SiSeS (space group Pban), As substituting for Se, 1 in 16 by HSEsol → calculated gap between the highest occupied and lowest unoccupied levels 1.464 eV, net spin magnetization integrated over the cell 1 Bohr magnetons, largest local magnetic moment (spin contribution) 0.351 Bohr magnetons
monoclinic W5Re2 (space group C2/m) by PBE (remark: doubtful: it includes the strain energy of another functional's geometry) → heat of formation 0.09 eV atom⁻¹
WMoTe4 (space group P-6m2), under -1.5% of biaxial strain in the (0001) plane by rev-vdW-DF2 → unit-cell parameter a 3.496 Å, unit-cell edge length c 14.17 Å
hexagonal CaGa2P2 (space group P63/mmc), neutral P vacancy defect (Vac_P), 30-site supercell, all Δμ = 0 relative to the elemental phases by PBE → formation energy E_f 2.83 eV